With r²SCAN+rVV10, we obtain for the etch step (*O)2SiF(OH) + HCl(g) → (*O)SiClF(OH) + *OH (HCl breaking the Si-O back bond) on hydroxylated α-quartz SiO₂(0001) surface with a geminal silanol density of 9.7 OH/nm² (surface unit cell of 1.44 nm²) (remark: the saddle covers only part of the step) a r(Si-Cl) at the TS, bond formed of 2.28 Å, a r(O-H) at the TS, bond formed of 0.99 Å, a chlorine-hydrogen distance in the transition-state geometry, for the bond that breaks of 2.54 Å, a silicon-oxygen distance in the transition-state geometry, for the bond that breaks of 1.88 Å and a lower bound on the imaginary frequency of the transition state of 58 cm-1.
Calculations on the etch step (*Si)2(*SiF)SiF + HCl(g) → (*Si)2SiClF + *SiHF (HCl breaking the Si-Si dimer bond) on F-Si(100) surface (2×1, 1 F on each dimer atom) (1.18 nm² supercell) with r²SCAN+rVV10 yield a Si-Cl distance at the transition state (a bond that the reaction forms) of 3.10 Å, a Si-H distance at the transition state (a bond that the reaction forms) of 1.74 Å, a chlorine–hydrogen separation in the transition state for the bond that breaks of 1.79 Å, a scissile Si–Si bond length in the transition-state geometry of 2.91 Å and a lower bound on the imaginary frequency of the transition state of 690 cm-1.